Calculated properties

- clean Si(111) 2×2, adatom/rest-atom reconstructed, Cl atom (in ClH2Si; bonded to Si) of reacted SiH2Cl2 (split into ClH2Si (on Si) and Cl (on Si)), θ = 0.65 nm⁻²: r2SCAN+rVV10 (remark: the real surface's full reconstruction is left out; other products may be lower) Cl–Si bond length 2.07 Å, z coordinate relative to the highest non-hydrogen atom of the slab without adsorbate 2.0 Å
- AlN(0001) surface with three F atoms per four surface Al atoms, Cl atom (bonded to Si, and to Al of the surface; one of 2 alike) of intact adsorbed SiH2Cl2, θ = 1.00 nm⁻²: r2SCAN+rVV10 (remark: the slab has an unscreened polarization field; at best metastable, as a reacted form is lower; a bond of the surface opens) Cl–Si bond length 2.09 Å, d(Cl–Al_surf) 2.36 Å, z coordinate relative to the highest non-hydrogen atom of the slab without adsorbate 0.5 Å